Calculated properties

Task: estimate the r²SCAN result for interstitial C at the coincidence interface of C54 TiSi2(001) with N-terminated TiN(111) (one solute atom per 1.38 nm², matched at 7:19 surface cells, rotated by 4.2°, TiN strained by -3.1% and -3.6%, with a the shortest axis and c the longest) (remark: this method missed its lab check; an idealized interface, with no sites tried inside the TiN; may depend strongly on the coverage; the host has moments that may be an artifact; the conductor would break within itself first; the fracture surfaces are metastable).
Answer: Rice-Wang ΔW_sep per solute, solute retained on the cleaved TiN surface (< 0 embrittling) -0.29 eV and change in work of separation per unit area, solute on the TiN fracture surface -0.03 J m-2

Task: estimate the GGA-PBEsol result for Mg at the Σ7 twist grain boundary on the (111) plane of fcc Cu (solute coverage of one atom per 1.16 nm²) (remark: only its sign in r2SCAN was checked against measurements).
Answer: Rice-Wang change in cleavage work per impurity atom (negative when embrittling), impurity at its minimum-energy site on either cleaved surface -0.42 eV

Q: What does r²SCAN give for Ni at the coincidence interface of Rh(111) with TiN(001) (one solute atom per 1.00 nm², matched at 16:11 surface cells, rotated by 4.3°, TiN strained by 2.4% and -0.8%) (remark: this method missed its lab check; an idealized interface, with no sites tried inside the TiN; the host has moments that may be an artifact)?
A: The Rice-Wang change in work of separation per solute atom, solute on the Rh fracture surface (negative if embrittling) is -0.02 eV and the change in the Griffith work of interfacial separation due to the solute (solute on the Rh fracture surface) is 0.00 J m-2.

Task: estimate the RPBE result for an Mn atom replacing Mo at the coincident-lattice interface between tetragonal MoSi2(110) and the Si-terminated (111) face of 3C-SiC (areal solute density 1/0.71 nm⁻², commensurate 4:9 surface cells, θ = 0.1°, ε(SiC) = -2%, -2.3%) (remark: the same calculation in r2SCAN missed its lab check; an idealized interface, with no sites tried inside the SiC; includes a transfer of charge that parted faces wouldn't have).
Answer: Rice-Wang ΔW_sep per solute, solute retained on the cleaved SiC surface (< 0 embrittling) 1.60 eV

Task: estimate the RPBE result for Cu substituting for Ni at the Σ3 (111)[1-10] symmetric tilt grain boundary in fluorite NiSi2 (one solute atom per 0.88 nm²) (remark: not checked against measurements).
Answer: Rice-Wang change in cleavage work per impurity atom (negative when embrittling), impurity at its minimum-energy site on either cleaved surface 0.28 eV

Task: estimate the GGA-PBEsol result for Cl at a Σ = 13 (31-40)[0001] symmetric tilt GB in hexagonal close-packed Ru (solute coverage of one atom per 0.83 nm²) (remark: only its sign in r2SCAN was checked against measurements).
Answer: free-surface minus interface segregation energy per solute atom (Rice-Wang, negative = embrittling), with the solute at its as-cleaved surface site -3.13 eV

Q: What does r²SCAN give for Zr at the Σ5 (310)[001] symmetric tilt grain boundary in fcc Al (one solute atom per 1.01 nm²) (remark: only its sign was checked against measurements; may depend on the cell's size)?
A: The Rice-Wang change in cleavage work per impurity atom (negative when embrittling), impurity at its minimum-energy site on either cleaved surface is 0.88 eV and the solute-induced change in work of separation, with the solute at its most stable site on either fracture surface is 0.14 J m-2.

Task: estimate the GGA-PBEsol result for Mn substituting for Cu at the coincidence interface of Al-terminated θ-CuAl2(001) with TiN(001) (areal solute density 1/0.72 nm⁻², commensurate 1:4 surface cells, θ = 0°, ε(TiN) = 0.3%, 0.3%) (remark: the same calculation in r2SCAN missed its lab check; an idealized interface, with no sites tried inside the TiN).
Answer: Rice-Wang ΔW_sep per solute, solute retained on the cleaved TiN surface (< 0 embrittling) 4.13 eV